Computed values

formula  space group  functional  compression modulus [GPa]
V4HgC2  P-3m1  r²SCAN  180
orthorhombic CsPt2Si2  Fmmm, #69  r²SCAN  41
Li4SrCu3F12  Im-3  r²SCAN  75
cubic MgIn3  Pm-3m, #221  r2SCAN+rVV10  48
tetragonal ordered Cd0.2Zn0.8Se  I-4, #82  r2SCAN+rVV10  65
trigonal K2Cu3Si4O8Te2  P-3m1, #164  r²SCAN  37
GdBi3O6  C2/c  r²SCAN  33
tetragonal FrIr2B2  I4/mmm, #139  r2SCAN+rVV10  76
orthorhombic Pd5CuSn2  Pbam, #55  PBEsol  173
orthorhombic Zr2Nb3AlGeSi2  Pnma, #62  r²SCAN  165
InGaAl2N4  I-42m  r²SCAN  188
rhombohedral Ca3RuO6  R-3, #148  r²SCAN  115
tetragonal LiMgSbO4  I-42d, #122  r²SCAN  119
monoclinic Ni3PdAu2  C2/m, #12  r²SCAN  171
triclinic KWTe2  P-1, #2  r2SCAN+rVV10  54
tetragonal Sc2GaTe  I41/amd, #141  r²SCAN  68